Simulation summary

1. cassiterite (SnO2), (Zn_Sn + N_O) complex, charge +2, spin 1/2, about C1 symmetry, nucleus: Sn with 6 O at 2.02 to 2.14 Å, 3.18 Å from the atom with the most spin: DD-PBE0 on HSE06 geometries (remark: the isotropic part lacks core polarization) isotropic component of the tin-119 hyperfine tensor 36.7 MHz, ¹¹⁹Sn dipolar hyperfine coupling T (A∥ = a_iso + 2T) 1.49 MHz